| crystal | space group | method | result |
|---|---|---|---|
| CrKRb<sub>2</sub>OF<sub>5</sub> | Fmm2, No. 42 | r2SCAN+U shifted to the HSE06 gap | refractive index along the a axis at 589 nm 1.51; index of refraction along b at a wavelength of 589 nm 1.50; n (E ∥ c, λ = 589 nm) 1.67 |
| MnBrCl | C2/m, No. 12 | r2SCAN+U+rVV10 | conduction-band mass along the layers 1.4 mₑ; m<sub>e</sub>* (DOS) 5.8 mₑ; effective density of states in the conduction band at 300 K 3.5e+20 cm^-3; spacing of the two lowest conduction bands in the spin channel of the CBM 0.19 eV; effective mass of a hole (m*<sub>h</sub>) 1.8 mₑ; in-plane hole mass 1.2 mₑ |